DFT results

When a surface Hf atom (bonded to 6 O, and to N of the adsorbate; 1.6 Å below the adsorbate-free surface's top heavy atom) beside intact adsorbed imidazole on OH-terminated m-HfO₂(1̄11) (terminal OH: 2.3 nm⁻², bridging OH: 2.3 nm⁻²) (0.76 nm⁻² coverage) is calculated with r2SCAN on r2SCAN+rVV10 geometries, the net Bader charge of the hafnium atom in the ground state is 2.67 e and the final-state Bader charge of Hf, including the core-hole charge is 2.81 e.